{"compound": "Cu2GeSe4", "space_group": "I-42m", "method": "r2SCAN", "magnetic moment [μB per atom]": 0.00}